{"compound": "Ge2Se3S", "space_group": "I212121", "method": "r2SCAN+rVV10", "formation energy from the elements [eV atom⁻¹]": -0.30}